Calculations on the reaction Hf(CH3O)(MeCp)2(CH3)* → Hf(CH3O)(MeCp)(CH3)* + (MeCp)* on Hf/N-terminated HfN(100) with RPBE//rev-vdW-DF2 (remark: this method puts whole depositions too far uphill) yield a reaction energy (each species adsorbed separately) of -0.95 eV. With rev-vdW-DF2, we obtain for the transfer of hfac from adsorbed Rh(hfac)(CO) to the Rh(100) surface to leave adsorbed Rh(CO) (hfac: hexafluoroacetylacetonate) (remark: this method puts whole depositions too far uphill) a reaction energy (each species adsorbed separately) of 0.32 eV. Calculations on the reaction N2H4* → 2 NH2* on Ru(0001) precovered with 1.9 chd per nm² (1.59 nm² cell, chd: 1,3-cyclohexadiene) with RPBE//rev-vdW-DF2 (remark: not checked against measurements) yield a reaction energy (each species adsorbed separately) of -1.80 eV. With r2SCAN+rVV10//rev-vdW-DF2, we obtain for the reaction EtCpH* → (EtCp)* + H* on Al/Ru-terminated RuAl(110) (EtCpH: 1-ethylcyclopentadiene) (remark: not checked against measurements; the slab's lower magnetic state isn't used) a reaction energy (each species adsorbed separately) of -0.60 eV. With optB88-vdW//rev-vdW-DF2, we obtain for the reaction NH3* → NH2* + H* on Ir(211) precovered with 1.8 CH2CHCH2 per nm² (1.09 nm² cell) (remark: not checked against measurements) a reaction energy (each species adsorbed separately) of -0.67 eV. Calculations on HCHO(ads) → CH2(ads) + O(ads) on Mo(110) at a PF3 precoverage of 3.6 nm⁻² (simulation cell of 1.12 nm² in the surface plane) with optB88-vdW//rev-vdW-DF2 (remark: not checked against measurements) yield a reaction energy (each species adsorbed separately) of -1.56 eV. With r2SCAN+rVV10//rev-vdW-DF2, we obtain for Al(CH3CH(CH2)CH3)2Cl(a) → Al(CH3CH(CH2)CH3)2(a) + Cl(a) on Al/Cu-terminated η2-CuAl(001) in the b < c < a setting (remark: this method puts whole depositions too far uphill) a reaction energy (each species adsorbed separately) of 0.23 eV. Calculations on CH3CHC(ads) → CH2CHC(ads) + H(ads) on the Pt(111) surface with optB88-vdW//rev-vdW-DF2 (remark: not checked against measurements) yield a reaction energy (each species adsorbed separately) of 0.25 eV. With ωB97M-V//r2SCAN+rVV10, we obtain for the ligand transfer F* + NbCl5 → Cl* + NbFCl4, which hands Cl to a top Zr atom (originally bonded to 5 F and 3 O) on fluorinated m-ZrO2(-111), F areal density 18.0 × 10¹⁴ cm⁻² (lateral cell area of 1.33 nm²) (remark: not checked against measurements; other bonds change too; the product has a lower form; the starting site has a lower form; the surface is metastable, as it has a lower form) a reaction energy (from the separated reactants to the separated products) of 0.90 eV and a desorption energy of the gaseous product of 1.35 eV. With RPBE//rev-vdW-DF2, we obtain for the decomposition of chemisorbed or physisorbed CH3CH2CCHCCHCH to surface-bound CH3CHCCHCCHCH and H on Co/Si-terminated CoSi2(110) (remark: not checked against measurements) a reaction energy (each species adsorbed separately) of 0.18 eV. With HSE06-D3(BJ)//r2SCAN+rVV10, we obtain for the ligand transfer F* + AlH(CH3)2 → H* + AlF(CH3)2, which hands H to a top In atom (originally bonded to 3 O and 3 F) on fluorinated bixbyite In2O3(111), with 3.4 F per nm² (1.78 nm² cell) (remark: not checked against measurements) a reaction energy (from the separated reactants to the separated products) of -0.39 eV, a reaction energy (from the separated reactants to the adsorbed products, before desorption) of -1.87 eV and a desorption energy of the gaseous product of 1.48 eV. Calculations on the reaction Al(CH3CH(CH2)CH3)2* → Al(CH3CH(CH2)CH3)* + CH3CH(CH2)CH3* on Al/Cu-terminated θ-CuAl2(101) with rev-vdW-DF2 (remark: this method puts whole depositions too far uphill) yield a reaction energy (each species adsorbed separately) of -0.03 eV. With optB88-vdW//rev-vdW-DF2, we obtain for the reaction SiH3Cl* → SiH3* + Cl* on Ni/Si-terminated NiSi(111) precovered with 1.7 CH2CHCH2 per nm² (1.16 nm² cell) (remark: not checked against measurements) a reaction energy (each species adsorbed separately) of -1.36 eV. Calculations on the reaction SiHCl2* → SiHCl* + Cl* (decomposition of an adsorbed fragment; the group's Cl moves to a surface Si atom that is three or more bonds from its site, and its Si atom bonds to a surface Si atom that is two bonds from its site) at the two atoms of one dimer (Si-SiHCl2 and Si-H) on otherwise uncovered Si0.5Ge0.5(001)-2×1, commensurate with the silicon lattice at −2.0% strain (2.36 nm² slab cell) with HSE06-D3(BJ)//r2SCAN+rVV10 (remark: not checked against measurements; a state with two lone dangling bonds may have a lower, spin-polarized form; one random arrangement of the alloy) yield a reaction energy of -0.46 eV.